Within HSE06, a substitutional La impurity at the Sr site (La_Sr) in Sr2CuO3 in Immm (1 in every 10 substituted) is found to have a density of states N(E) averaged over approximately E_F ± 0.4 eV of 0.122 states/eV per atom.